Relaxed structures from a DFT study of S on N's site at the threading edge (a-type) dislocation in AlN (P63mc)

They can include metastable forms and reference structures, such as a clean host or a free molecule. Learned potentials proposed many of the starting structures, and made any amorphous part.

The defect in the dipole's cell (Al340N339S, net moment 1 μB), relaxed in r2SCAN:
680
Lattice="26.4386 0 -0.0002 1.6211 26.9622 -0.0001 0 0 9.9566" pbc="T T T"
Al 23.573 18.761 0.062
N 8.992 9.059 1.821
N 23.599 18.912 1.808
N 20.886 19.096 1.824
S 23.809 21.661 1.784
N 18.892 0.209 1.901
N 22.179 0.163 1.902
N 25.496 0.27 1.9
N 2.378 0.434 1.899
N 15.584 0.373 1.898
N 5.695 0.604 1.899
N 12.268 0.572 1.899
N 8.982 0.672 1.9
N 20.562 2.825 1.897
N 23.802 2.836 1.897
N 0.642 2.944 1.898
N 17.313 2.91 1.897
N 3.957 3.11 1.899
N 14.017 3.08 1.899
N 7.316 3.312 1.902
N 10.664 3.301 1.901
N 19.006 5.522 1.893
N 22.186 5.483 1.892
N 25.375 5.525 1.894
N 15.8 5.641 1.898
N 2.165 5.651 1.899
N 5.462 5.864 1.907
N 12.519 5.856 1.906
N 8.989 6.247 1.933
N 20.662 8.192 1.883
N 23.726 8.187 1.884
N 17.62 8.287 1.883
N 26.781 8.277 1.885
N 3.345 8.46 1.881
N 14.633 8.467 1.88
N 6.22 8.748 1.857
N 11.763 8.747 1.857
N 22.198 10.887 1.875
N 25.185 10.939 1.877
N 19.218 10.959 1.875
N 1.697 11.111 1.879
N 16.279 11.141 1.877
N 4.6 11.364 1.873
N 13.379 11.377 1.871
N 7.495 11.616 1.858
N 10.487 11.618 1.858
N 20.725 13.617 1.865
N 23.679 13.596 1.866
N 17.811 13.815 1.872
N 26.61 13.759 1.875
N 3.074 14.011 1.878
N 14.905 14.042 1.874
N 5.998 14.23 1.873
N 11.981 14.241 1.87
N 8.99 14.307 1.869
N 22.198 16.24 1.851
N 25.118 16.373 1.866
N 19.325 16.47 1.859
N 1.557 16.659 1.88
N 16.426 16.717 1.873
N 4.491 16.872 1.88
N 13.486 16.895 1.875
N 7.482 16.98 1.877
N 10.495 16.986 1.876
N 26.4 19.282 1.883
N 18.029 19.38 1.867
N 2.902 19.505 1.884
N 15.064 19.549 1.876
N 5.926 19.631 1.884
N 8.984 19.68 1.882
N 12.04 19.651 1.88
N 20.109 21.919 1.865
N 27.433 22.046 1.898
N 16.885 22.134 1.882
N 4.214 22.222 1.891
N 7.393 22.318 1.89
N 10.555 22.336 1.888
N 13.714 22.272 1.886
N 22.126 24.469 1.922
N 25.517 24.548 1.92
N 18.759 24.631 1.898
N 2.429 24.728 1.898
N 15.452 24.832 1.894
N 5.721 24.891 1.896
N 8.97 24.977 1.895
N 12.201 24.957 1.894
Al 18.92 2.017 2.476
Al 22.181 1.976 2.477
Al 25.463 2.071 2.477
Al 2.332 2.227 2.478
Al 15.632 2.172 2.476
Al 5.666 2.406 2.478
Al 12.307 2.376 2.476
Al 8.988 2.485 2.477
Al 20.586 4.627 2.478
Al 23.787 4.637 2.478
Al 0.577 4.737 2.48
Al 17.378 4.708 2.478
Al 3.852 4.896 2.482
Al 14.121 4.872 2.481
Al 7.216 5.102 2.5
Al 10.771 5.091 2.501
Al 19.109 7.32 2.481
Al 22.192 7.281 2.48
Al 25.282 7.322 2.482
Al 1.913 7.441 2.485
Al 16.056 7.435 2.483
Al 4.913 7.628 2.487
Al 13.068 7.623 2.485
Al 7.736 7.932 2.493
Al 10.246 7.929 2.492
Al 20.688 9.984 2.478
Al 23.706 9.979 2.479
Al 17.694 10.083 2.479
Al 26.711 10.07 2.482
Al 3.231 10.255 2.481
Al 14.749 10.268 2.477
Al 6.131 10.521 2.476
Al 11.852 10.523 2.474
Al 8.992 10.756 2.474
Al 19.219 12.745 2.475
Al 22.197 12.667 2.475
Al 25.184 12.721 2.478
Al 1.691 12.902 2.48
Al 16.292 12.939 2.474
Al 4.6 13.149 2.478
Al 13.384 13.166 2.475
Al 7.512 13.365 2.479
Al 10.472 13.368 2.478
Al 20.71 15.386 2.473
Al 23.688 15.362 2.472
Al 26.623 15.539 2.484
Al 17.809 15.609 2.469
Al 3.084 15.799 2.481
Al 14.905 15.837 2.474
Al 6.014 16.002 2.481
Al 11.969 16.015 2.477
Al 8.991 16.075 2.479
Al 22.227 17.993 2.467
Al 25.05 18.147 2.488
Al 19.38 18.254 2.455
Al 1.499 18.441 2.484
Al 16.495 18.513 2.471
Al 4.45 18.654 2.482
Al 13.526 18.681 2.474
Al 7.468 18.759 2.479
Al 10.506 18.766 2.477
Al 21.435 20.739 2.52
Al 26.011 20.978 2.534
Al 18.398 21.145 2.458
Al 2.68 21.277 2.471
Al 15.254 21.329 2.466
Al 5.834 21.412 2.475
Al 12.116 21.435 2.472
Al 8.979 21.463 2.474
Al 20.367 23.697 2.469
Al 23.841 23.772 2.54
Al 27.26 23.833 2.476
Al 17.047 23.915 2.468
Al 4.12 24.005 2.475
Al 7.366 24.106 2.475
Al 10.58 24.125 2.474
Al 13.795 24.06 2.471
Al 22.136 26.298 2.474
Al 18.821 26.43 2.473
Al 25.487 26.37 2.471
Al 2.377 26.521 2.476
Al 15.506 26.627 2.472
Al 5.692 26.684 2.475
Al 8.971 26.775 2.475
Al 12.226 26.756 2.474
N 7.705 7.84 4.345
N 10.277 7.837 4.344
N 8.992 10.726 4.33
N 23.697 15.346 4.349
N 20.706 15.372 4.35
N 22.23 17.978 4.327
N 19.355 18.214 4.332
N 18.925 2.026 4.388
N 22.183 1.988 4.389
N 25.464 2.095 4.385
N 15.632 2.196 4.387
N 2.333 2.258 4.387
N 5.67 2.434 4.392
N 12.303 2.402 4.391
N 8.988 2.508 4.392
N 20.589 4.635 4.382
N 23.787 4.649 4.382
N 17.383 4.718 4.383
N 0.573 4.755 4.383
N 3.847 4.919 4.388
N 14.126 4.89 4.388
N 7.23 5.134 4.395
N 10.755 5.123 4.395
N 19.115 7.315 4.372
N 22.193 7.28 4.373
N 25.278 7.322 4.373
N 1.899 7.435 4.371
N 16.072 7.423 4.371
N 4.881 7.604 4.365
N 13.1 7.595 4.364
N 20.687 9.973 4.366
N 23.708 9.97 4.367
N 17.69 10.067 4.367
N 26.715 10.058 4.368
N 3.235 10.237 4.368
N 14.743 10.244 4.366
N 6.134 10.493 4.356
N 11.848 10.493 4.355
N 19.209 12.727 4.36
N 22.197 12.654 4.359
N 25.194 12.708 4.363
N 1.703 12.888 4.368
N 16.275 12.913 4.363
N 4.613 13.129 4.365
N 13.369 13.142 4.362
N 7.52 13.345 4.354
N 10.463 13.347 4.353
N 26.627 15.536 4.369
N 17.79 15.579 4.357
N 3.092 15.785 4.369
N 14.889 15.814 4.364
N 6.021 15.988 4.365
N 11.959 15.998 4.362
N 8.99 16.062 4.362
N 25.058 18.162 4.361
N 1.492 18.444 4.371
N 16.485 18.493 4.363
N 4.45 18.647 4.374
N 13.519 18.67 4.367
N 7.468 18.754 4.371
N 10.503 18.76 4.369
N 21.39 20.74 4.354
N 25.983 21.088 4.433
N 18.379 21.151 4.376
N 2.684 21.29 4.381
N 15.25 21.333 4.377
N 5.834 21.42 4.381
N 12.115 21.44 4.377
N 8.979 21.47 4.378
N 20.375 23.715 4.392
N 17.048 23.938 4.385
N 27.279 23.868 4.388
N 4.123 24.028 4.388
N 7.367 24.124 4.384
N 10.58 24.141 4.383
N 13.795 24.078 4.383
N 22.159 26.278 4.395
N 25.486 26.382 4.381
N 18.823 26.455 4.389
N 2.38 26.557 4.387
N 5.694 26.713 4.388
N 15.503 26.654 4.387
N 8.973 26.798 4.387
N 12.224 26.778 4.387
N 23.901 23.601 4.471
Al 5.449 5.876 4.942
Al 12.533 5.863 4.941
Al 8.989 6.305 4.862
Al 8.992 9 4.944
Al 20.883 19.058 4.933
Al 20.094 21.895 4.949
Al 18.896 0.22 4.963
Al 22.184 0.183 4.965
Al 25.502 0.305 4.965
Al 15.582 0.398 4.963
Al 2.385 0.471 4.966
Al 5.699 0.63 4.964
Al 12.266 0.594 4.962
Al 8.983 0.692 4.962
Al 20.563 2.843 4.964
Al 17.315 2.927 4.962
Al 23.804 2.86 4.964
Al 0.643 2.973 4.963
Al 3.958 3.14 4.962
Al 14.017 3.104 4.96
Al 7.317 3.339 4.955
Al 10.664 3.326 4.955
Al 19.011 5.532 4.962
Al 22.186 5.496 4.963
Al 25.371 5.541 4.963
Al 15.812 5.649 4.957
Al 2.155 5.666 4.959
Al 20.663 8.191 4.965
Al 23.725 8.189 4.966
Al 17.624 8.28 4.965
Al 26.777 8.275 4.967
Al 3.338 8.449 4.967
Al 14.64 8.451 4.965
Al 6.223 8.714 4.958
Al 11.759 8.711 4.957
Al 19.213 10.949 4.966
Al 22.198 10.882 4.967
Al 25.189 10.933 4.968
Al 1.704 11.1 4.969
Al 16.269 11.121 4.965
Al 4.612 11.343 4.966
Al 13.368 11.353 4.963
Al 7.506 11.587 4.963
Al 10.477 11.589 4.962
Al 20.721 13.611 4.964
Al 23.682 13.593 4.967
Al 17.797 13.793 4.962
Al 26.615 13.755 4.97
Al 3.088 13.992 4.969
Al 14.89 14.018 4.963
Al 6.012 14.209 4.967
Al 11.968 14.219 4.965
Al 8.991 14.289 4.965
Al 22.211 16.253 4.956
Al 19.315 16.445 4.956
Al 25.096 16.396 4.97
Al 1.559 16.646 4.972
Al 16.418 16.693 4.961
Al 4.498 16.854 4.972
Al 13.478 16.877 4.966
Al 7.486 16.967 4.969
Al 10.492 16.974 4.967
Al 23.559 19.06 5.013
Al 26.373 19.276 4.982
Al 18.04 19.354 4.956
Al 2.896 19.494 4.978
Al 15.068 19.535 4.965
Al 5.926 19.625 4.973
Al 12.042 19.644 4.968
Al 8.985 19.676 4.969
Al 16.881 22.138 4.961
Al 27.497 22.086 4.981
Al 4.225 22.234 4.972
Al 7.396 22.327 4.969
Al 10.557 22.343 4.967
Al 13.715 22.279 4.965
Al 22.116 24.438 4.968
Al 18.756 24.65 4.963
Al 25.572 24.586 4.966
Al 2.449 24.771 4.971
Al 5.728 24.916 4.968
Al 15.452 24.852 4.963
Al 8.973 24.995 4.966
Al 12.201 24.974 4.964
Al 24.267 21.783 5.17
N 6.219 8.749 6.835
N 11.762 8.746 6.835
N 8.992 9.059 6.8
N 13.379 11.376 6.85
N 7.494 11.616 6.837
N 10.487 11.618 6.836
N 20.725 13.618 6.842
N 23.678 13.603 6.845
N 11.98 14.24 6.849
N 8.99 14.306 6.848
N 22.201 16.245 6.818
N 25.093 16.417 6.845
N 19.314 16.455 6.84
N 20.834 19.034 6.8
N 23.536 19.083 6.846
N 26.397 19.305 6.849
N 18.017 19.373 6.845
N 18.9 0.198 6.878
N 22.185 0.159 6.883
N 25.507 0.289 6.877
N 2.383 0.441 6.877
N 15.587 0.369 6.877
N 5.697 0.606 6.878
N 12.269 0.571 6.877
N 8.982 0.672 6.878
N 20.563 2.824 6.874
N 23.803 2.838 6.876
N 17.316 2.906 6.875
N 0.645 2.95 6.876
N 3.959 3.112 6.877
N 14.018 3.079 6.877
N 7.317 3.312 6.88
N 10.665 3.3 6.88
N 19.007 5.521 6.872
N 22.185 5.484 6.871
N 25.375 5.527 6.872
N 15.801 5.639 6.876
N 2.166 5.653 6.877
N 5.463 5.866 6.885
N 12.52 5.855 6.884
N 8.989 6.248 6.912
N 20.662 8.192 6.862
N 23.726 8.188 6.862
N 17.62 8.286 6.861
N 26.781 8.278 6.863
N 3.344 8.463 6.859
N 14.632 8.466 6.858
N 22.199 10.889 6.853
N 25.184 10.943 6.855
N 19.218 10.959 6.853
N 1.695 11.117 6.857
N 16.278 11.139 6.855
N 4.599 11.366 6.852
N 17.808 13.809 6.85
N 26.603 13.775 6.854
N 3.072 14.014 6.857
N 14.904 14.041 6.853
N 5.997 14.23 6.851
N 1.552 16.67 6.859
N 16.423 16.714 6.851
N 4.489 16.872 6.858
N 13.484 16.895 6.853
N 7.481 16.979 6.856
N 10.494 16.986 6.854
N 2.901 19.509 6.865
N 15.058 19.549 6.854
N 5.926 19.631 6.862
N 8.983 19.68 6.86
N 12.038 19.651 6.858
N 20.112 21.898 6.864
N 16.884 22.131 6.866
N 27.499 22.075 6.874
N 4.226 22.224 6.873
N 7.396 22.318 6.869
N 10.556 22.336 6.867
N 13.713 22.272 6.866
N 22.14 24.435 6.876
N 18.766 24.621 6.879
N 25.588 24.613 6.861
N 2.446 24.744 6.88
N 15.454 24.831 6.873
N 5.726 24.894 6.875
N 8.971 24.978 6.874
N 12.201 24.957 6.873
N 24.323 21.95 7.124
Al 20.712 15.386 7.444
Al 23.685 15.371 7.447
Al 17.801 15.599 7.45
Al 22.221 17.992 7.409
Al 19.347 18.227 7.449
Al 25.011 18.212 7.423
Al 16.485 18.511 7.448
Al 21.41 20.649 7.435
Al 26.012 21.045 7.417
Al 18.393 21.135 7.439
Al 15.253 21.328 7.447
Al 20.384 23.685 7.446
Al 23.926 23.773 7.378
Al 17.05 23.913 7.447
Al 13.795 24.06 7.45
Al 18.923 2.011 7.453
Al 22.18 1.976 7.454
Al 25.468 2.081 7.457
Al 2.334 2.231 7.457
Al 15.633 2.17 7.454
Al 5.667 2.407 7.456
Al 12.308 2.375 7.455
Al 8.988 2.485 7.455
Al 20.586 4.626 7.456
Al 23.787 4.638 7.457
Al 0.579 4.741 7.458
Al 17.379 4.706 7.456
Al 3.853 4.898 7.461
Al 14.122 4.871 7.459
Al 7.216 5.103 7.479
Al 10.772 5.091 7.479
Al 19.109 7.32 7.459
Al 22.192 7.281 7.458
Al 25.282 7.323 7.46
Al 1.914 7.443 7.463
Al 16.057 7.434 7.461
Al 4.913 7.629 7.465
Al 13.068 7.622 7.463
Al 7.735 7.933 7.471
Al 10.245 7.928 7.471
Al 20.688 9.984 7.456
Al 23.706 9.98 7.457
Al 17.694 10.083 7.457
Al 26.71 10.072 7.459
Al 3.229 10.258 7.459
Al 14.748 10.266 7.456
Al 6.13 10.522 7.454
Al 11.852 10.523 7.453
Al 8.992 10.756 7.452
Al 19.219 12.744 7.452
Al 22.198 12.669 7.452
Al 25.183 12.726 7.455
Al 1.685 12.91 7.457
Al 16.29 12.936 7.453
Al 4.598 13.151 7.457
Al 13.383 13.165 7.453
Al 7.511 13.365 7.458
Al 10.471 13.368 7.456
Al 26.606 15.563 7.451
Al 3.077 15.804 7.459
Al 14.902 15.836 7.452
Al 6.012 16.002 7.459
Al 11.968 16.014 7.456
Al 8.99 16.075 7.457
Al 1.483 18.455 7.463
Al 4.447 18.655 7.459
Al 13.522 18.68 7.453
Al 7.467 18.758 7.457
Al 10.505 18.766 7.455
Al 2.691 21.283 7.46
Al 5.838 21.412 7.455
Al 12.116 21.435 7.451
Al 8.98 21.463 7.454
Al 27.276 23.851 7.454
Al 4.125 24.008 7.455
Al 7.367 24.106 7.454
Al 10.58 24.125 7.452
Al 22.147 26.277 7.451
Al 18.825 26.424 7.451
Al 25.505 26.389 7.457
Al 2.382 26.532 7.456
Al 15.507 26.626 7.451
Al 5.694 26.687 7.454
Al 8.972 26.776 7.453
Al 12.227 26.756 7.452
Al 24.174 21.885 9.214
N 1.899 7.434 9.35
N 16.071 7.423 9.349
N 4.881 7.603 9.343
N 13.1 7.595 9.343
N 7.705 7.84 9.323
N 10.277 7.837 9.323
N 20.686 9.971 9.344
N 23.708 9.968 9.345
N 17.688 10.065 9.344
N 26.716 10.056 9.346
N 3.237 10.236 9.345
N 14.744 10.245 9.344
N 6.135 10.492 9.334
N 11.848 10.493 9.334
N 8.992 10.726 9.308
N 22.196 12.649 9.337
N 19.204 12.722 9.338
N 25.197 12.703 9.34
N 1.707 12.883 9.344
N 16.276 12.915 9.342
N 4.614 13.129 9.343
N 13.369 13.142 9.341
N 7.52 13.345 9.332
N 10.463 13.348 9.331
N 23.696 15.335 9.329
N 20.695 15.354 9.323
N 26.64 15.522 9.336
N 17.794 15.585 9.337
N 3.094 15.786 9.347
N 14.891 15.816 9.342
N 6.021 15.988 9.343
N 11.96 15.999 9.341
N 8.99 16.063 9.341
N 22.191 17.915 9.272
N 25.087 18.121 9.298
N 19.384 18.234 9.326
N 16.497 18.496 9.341
N 13.525 18.671 9.346
N 10.504 18.761 9.348
N 21.573 20.769 9.272
N 25.913 21.042 9.325
N 23.876 23.741 9.301
N 18.923 2.032 9.365
N 22.183 1.995 9.365
N 25.465 2.096 9.366
N 15.632 2.195 9.365
N 2.332 2.255 9.366
N 5.669 2.433 9.37
N 12.303 2.401 9.37
N 8.988 2.507 9.37
N 20.588 4.637 9.36
N 17.382 4.719 9.361
N 23.787 4.65 9.36
N 0.574 4.755 9.362
N 3.847 4.918 9.366
N 14.126 4.89 9.366
N 7.23 5.133 9.373
N 10.755 5.123 9.373
N 19.115 7.315 9.351
N 22.193 7.28 9.351
N 25.278 7.321 9.351
N 1.48 18.446 9.354
N 4.445 18.648 9.352
N 7.466 18.755 9.35
N 18.435 21.147 9.355
N 2.65 21.29 9.373
N 15.267 21.332 9.356
N 5.825 21.42 9.361
N 12.12 21.44 9.356
N 8.978 21.47 9.357
N 20.402 23.723 9.368
N 17.058 23.935 9.362
N 27.243 23.857 9.377
N 4.114 24.025 9.367
N 7.364 24.123 9.363
N 10.58 24.14 9.361
N 13.798 24.076 9.361
N 22.151 26.298 9.371
N 25.489 26.388 9.376
N 18.825 26.454 9.366
N 2.376 26.551 9.368
N 5.693 26.711 9.367
N 15.505 26.651 9.365
N 8.972 26.797 9.366
N 12.225 26.777 9.365
Al 8.989 6.305 9.84
Al 18.894 0.227 9.939
Al 22.181 0.191 9.939
Al 25.501 0.305 9.945
Al 15.583 0.397 9.941
Al 2.382 0.466 9.945
Al 5.698 0.628 9.942
Al 12.267 0.593 9.94
Al 8.983 0.691 9.94
Al 20.562 2.845 9.942
Al 17.313 2.93 9.94
Al 23.804 2.861 9.942
Al 0.643 2.973 9.943
Al 3.957 3.138 9.94
Al 14.017 3.104 9.938
Al 7.317 3.338 9.934
Al 10.664 3.326 9.933
Al 19.01 5.532 9.94
Al 22.186 5.496 9.942
Al 25.372 5.54 9.941
Al 2.155 5.665 9.937
Al 15.811 5.65 9.936
Al 5.449 5.875 9.92
Al 12.533 5.864 9.919
Al 20.663 8.19 9.944
Al 23.725 8.188 9.944
Al 17.623 8.28 9.944
Al 26.778 8.274 9.945
Al 3.338 8.448 9.945
Al 14.64 8.451 9.943
Al 6.223 8.714 9.936
Al 11.759 8.711 9.935
Al 8.992 9 9.922
Al 19.211 10.946 9.944
Al 22.197 10.879 9.945
Al 25.19 10.929 9.947
Al 1.706 11.097 9.946
Al 16.27 11.122 9.943
Al 4.612 11.343 9.944
Al 13.368 11.353 9.942
Al 7.506 11.587 9.941
Al 10.477 11.589 9.94
Al 20.716 13.599 9.943
Al 23.684 13.58 9.946
Al 26.621 13.744 9.947
Al 17.799 13.796 9.94
Al 3.089 13.991 9.946
Al 14.89 14.02 9.942
Al 6.013 14.209 9.945
Al 11.968 14.22 9.943
Al 8.991 14.29 9.943
Al 22.194 16.207 9.946
Al 25.117 16.352 9.948
Al 19.322 16.452 9.935
Al 1.56 16.644 9.948
Al 16.42 16.695 9.94
Al 4.498 16.855 9.95
Al 13.479 16.878 9.944
Al 7.486 16.968 9.947
Al 10.493 16.974 9.945
Al 20.934 19.083 9.912
Al 18.055 19.356 9.94
Al 15.076 19.535 9.945
Al 12.044 19.644 9.946
Al 8.984 19.676 9.948
Al 20.17 21.903 9.912
Al 16.907 22.135 9.938
Al 27.421 22.062 9.948
Al 4.208 22.232 9.95
Al 7.392 22.326 9.947
Al 10.558 22.342 9.945
Al 13.723 22.277 9.943
Al 22.142 24.467 9.936
Al 18.766 24.648 9.939
Al 25.524 24.582 9.949
Al 2.432 24.759 9.947
Al 15.456 24.849 9.941
Al 5.724 24.913 9.946
Al 8.972 24.993 9.944
Al 12.203 24.972 9.942
Al 26.353 19.277 9.955
Al 2.888 19.492 9.955
Al 5.922 19.625 9.951
